Computed values

Q: What does TPSS give for Te<sub>2</sub>MoO<sub>9</sub> [Cmmm] (remark: doubtful)?
A: The m<sub>h</sub>* (harmonic average over directions) is 1.601 m0.

Q: What does PBE give for Sn<sub>2</sub>SiGeO<sub>8</sub> [Immm] (-0.75% isotropic strain within the (001) plane)?
A: The m<sub>h</sub>* (harmonic average over directions) is 1.385 m0.

Task: estimate the PBE result for Y2ScInN4 [P2/m] (-2.4% biaxial strain in the (001) plane).
Answer: m<sub>h</sub>* (harmonic average over directions) 0.452 m0

Task: estimate the PBEsol result for Sn<sub>2</sub>PbBaO<sub>6</sub> [I4mm] (at the lattice parameters of BaPbTi<sub>2</sub>O<sub>6</sub>) (remark: doubtful).
Answer: m<sub>h</sub>* (harmonic average over directions) 1.009 m0

Q: What does LDA give for scheelite-type thorium germanate (+1.5% isotropic strain within the (001) plane) (remark: doubtful)?
A: The m<sub>h</sub>* (harmonic average over directions) is 1.729 m0.

Task: estimate the optB88-vdW result for La2NiAlO6 [C2/m] (remark: doubtful: the gap is so narrow that the bands may be inverted).
Answer: m<sub>h</sub>* (harmonic average over directions) 2.433 m0

Q: What does PBE+D3(BJ) give for Al8P5As3 [Pm]?
A: The m<sub>h</sub>* (harmonic average over directions) is 0.374 m0.

Task: estimate the r²SCAN+D3(BJ) result for WMo3S2Se6 [Cm].
Answer: m<sub>h</sub>* (harmonic average over directions) 0.911 m0

Q: What does r²SCAN give for Pb2ZrHfO6 [R3m] (+1.6% uniaxial strain along [0001], other dimensions held)?
A: The m<sub>h</sub>* (harmonic average over directions) is 0.927 m0, the energy relative to the unstrained structure is 2.012 meV/atom and the longitudinal stress in uniaxial tension (+) or compression (−) is 3.150 GPa.

Task: estimate the PBE+D4 result for Ba4P2FCl [C2/m] (remark: doubtful).
Answer: m<sub>h</sub>* (harmonic average over directions) 1.446 m0

Q: What does RPBE+D3(BJ) give for Ga2AlAs3 [P3m1] (-2.25% biaxial strain in the (0001) plane)?
A: The m<sub>h</sub>* (harmonic average over directions) is 0.150 m0.

Q: What does PBEsol give for In3Al2GaP3As3 [Cm] (-2% uniaxial strain along [001])?
A: The m<sub>h</sub>* (harmonic average over directions) is 0.193 m0, the energy relative to the unstrained structure is 2.929 meV/atom and the longitudinal stress in uniaxial tension (+) or compression (−) is -1.905 GPa.

Task: estimate the r²SCAN result for Zn<sub>5</sub>CdMg<sub>2</sub>O<sub>8</sub> [Cm] (-1% isotropic strain within the (001) plane).
Answer: m<sub>h</sub>* (harmonic average over directions) 0.885 m0, energy relative to the unstrained structure 1.338 meV/atom and average in-plane stress (σ<sub>xx</sub> + σ<sub>yy</sub>)/2 (tensile > 0) -1.669 GPa

Task: estimate the PBEsol result for CuNa<sub>2</sub>LiTe<sub>2</sub> [P-6m2] (remark: doubtful).
Answer: m<sub>h</sub>* (harmonic average over directions) 0.173 m0

Q: What does LDA give for HfSiC<sub>2</sub> [R3m] (at the lattice parameters of TiSiC<sub>2</sub>)?
A: The m<sub>h</sub>* (harmonic average over directions) is 1.002 m0.

Task: estimate the PBEsol result for 2H delafossite copper indium oxide (+2% uniaxial strain parallel to [0001]) (remark: doubtful: the gap is so narrow that the bands may be inverted).
Answer: m<sub>h</sub>* (harmonic average over directions) 2.857 m0

Task: estimate the PBE result for indium vanadate (InVO<sub>4</sub>) [Cmmm].
Answer: m<sub>h</sub>* (harmonic average over directions) 2.017 m0

Q: What does PBE give for Li<sub>3</sub>InO<sub>2</sub> [R-3m]?
A: The m<sub>h</sub>* (harmonic average over directions) is 1.463 m0.

Task: estimate the r²SCAN result for Pb<sub>5</sub>Se<sub>2</sub>Te<sub>3</sub> [C2/m] (+0.5% isotropic strain within the (001) plane).
Answer: m<sub>h</sub>* (harmonic average over directions) 0.116 m0

Q: What does revPBE+D3(BJ) give for Rb5AuSe3 [P-62m] (on the lattice of Rb5AgSe3) (remark: doubtful)?
A: The m<sub>h</sub>* (harmonic average over directions) is 2.718 m0.

Q: What does PBE give for Pb8Cd2S5Te5 [Cm] (-1% uniaxial strain along [100]) (remark: doubtful)?
A: The m<sub>h</sub>* (harmonic average over directions) is 0.552 m0.

Task: estimate the PBE result for Ba3ZrTi2O9 [Amm2] (+1% biaxial strain in the (100) plane).
Answer: m<sub>h</sub>* (harmonic average over directions) 1.465 m0, energy relative to the unstrained structure 1.242 meV/atom and average in-plane stress (σ<sub>xx</sub> + σ<sub>yy</sub>)/2 (tensile > 0) 1.590 GPa

Q: What does PW91 give for ScInSi<sub>2</sub>O<sub>7</sub> [C2]?
A: The m<sub>h</sub>* (harmonic average over directions) is 2.314 m0.

Q: What does PBEsol+D3(BJ) give for Cd<sub>5</sub>S<sub>3</sub>Te<sub>2</sub> [I-4m2]?
A: The m<sub>h</sub>* (harmonic average over directions) is 0.218 m0.

Task: estimate the PBE result for Al<sub>4</sub>SbAs<sub>3</sub> [P-43m] (under uniaxial strain of +3% in the [001] direction, other dimensions fixed).
Answer: m<sub>h</sub>* (harmonic average over directions) 0.171 m0, energy relative to the unstrained structure 6.589 meV/atom and longitudinal stress in uniaxial tension (+) or compression (−) 2.809 GPa

Q: What does PBEsol give for Cs2ZrBr3I3 [R3m] (+1% biaxial strain in the (0001) plane)?
A: The m<sub>h</sub>* (harmonic average over directions) is 0.716 m0, the energy relative to the unstrained structure is 0.503 meV/atom and the average in-plane stress (σ<sub>xx</sub> + σ<sub>yy</sub>)/2 (tensile > 0) is 0.200 GPa.

Q: What does rVV10 give for boron nitride (BN) [Fmm2] (+1.2% uniaxial strain parallel to [100])?
A: The m<sub>h</sub>* (harmonic average over directions) is 0.946 m0, the energy relative to the unstrained structure is 3.183 meV/atom and the longitudinal stress in uniaxial tension (+) or compression (−) is 9.566 GPa.

Task: estimate the r²SCAN result for Ti<sub>2</sub>LuCsO<sub>6</sub> [Amm2].
Answer: m<sub>h</sub>* (harmonic average over directions) 1.656 m0

Q: What does PBE give for Li3SrGaTe4 [P-43m]?
A: The m<sub>h</sub>* (harmonic average over directions) is 0.875 m0, the G<sub>H</sub> is 9.25 GPa, the polycrystalline Young's modulus (Hill) is 25.03 GPa, the single-crystal elastic constant C11 is 44.05 GPa and the single-crystal elastic constant C12 is 20.51 GPa.

Q: What does PBE give for HfGe<sub>2</sub>SiO<sub>8</sub> [P3] (+1.2% isotropic strain within the (0001) plane) (remark: doubtful)?
A: The m<sub>h</sub>* (harmonic average over directions) is 2.748 m0.

Task: estimate the WC result for Mg<sub>2</sub>BaP<sub>2</sub> [P-3m1].
Answer: m<sub>h</sub>* (harmonic average over directions) 0.325 m0

Q: What does PBEsol+D3 give for NaBiS2 [Cccm] (remark: doubtful)?
A: The m<sub>h</sub>* (harmonic average over directions) is 0.224 m0.